Calculated properties

At the MACE-MPA-0 (machine-learned potential) level, In3P2As (I-4m2) shows a bulk modulus K of 64 GPa.